First-principles data

## isolated Mn adatom on Rh(111) under 1.5% biaxial tensile strain
DFT (PBEsol) results
nearest Rh neighbor distance in the transition-state geometry of the most favorable hop: 2.37 Å
height above the topmost atom of the clean surface at the saddle point of the lowest-barrier hop: 1.88 Å
net Bader charge at the saddle point of the lowest-energy hopping path: 0.62 e
magnitude of the adatom's Hirshfeld magnetic moment (spin only) at the easiest hop's transition state: 4.22 μ_B